DFT results

a learned potential, on a structure that the potential relaxed and DFT didn't run on lithium germanide Li9Ge2 in C2/m finished: MLIP-relaxed volume (no DFT relaxation) = 15.74 Å3/atom, energy of formation ΔEf from a machine-learned interatomic potential at the geometry optimized with that potential rather than DFT = -0.279 eV/atom, MLIP energy above competing phases (MLIP-relaxed structure, no DFT relaxation) = 26 meV/atom
a learned potential, on a structure that the potential relaxed and DFT didn't run on Cu2CO3Br2 in Fmm2 finished: MLIP-relaxed volume (no DFT relaxation) = 16.61 Å3/atom, energy of formation ΔEf from a machine-learned interatomic potential at the geometry optimized with that potential rather than DFT = -0.837 eV/atom, MLIP energy above competing phases (MLIP-relaxed structure, no DFT relaxation) = 73 meV/atom
a learned potential, on a structure that the potential relaxed and DFT didn't run on ZrNi3H4 in Pmn21 finished: MLIP-relaxed volume (no DFT relaxation) = 7.95 Å3/atom, energy of formation ΔEf from a machine-learned interatomic potential at the geometry optimized with that potential rather than DFT = -0.262 eV/atom, MLIP energy above competing phases (MLIP-relaxed structure, no DFT relaxation) = 27 meV/atom
a learned potential, on a structure that the potential relaxed and DFT didn't run on potassium cobalt fluoride K3CoF6 in P2/m finished: MLIP-relaxed volume (no DFT relaxation) = 16.09 Å3/atom, energy of formation ΔEf from a machine-learned interatomic potential at the geometry optimized with that potential rather than DFT = -2.679 eV/atom, MLIP energy above competing phases (MLIP-relaxed structure, no DFT relaxation) = 49 meV/atom